Computed values

An interstitial Si atom (Si(i)) in cubic GaAs was studied in HSE06 hybrid DFT (remark: the guest may have taken a host atom's site), where its distance from the Si atom to its nearest neighbour, As (charge 0) equals 2.34 Å.
Within DD-RSH-CAM, Si substituting for B (SiB) in cubic BAs [F-43m, no. 216] is found to have a distance from the Si atom to its nearest neighbour, As (charge +1) of 2.26 Å and a displacement of the Si atom from the lattice site (charge +1) of 0.02 Å.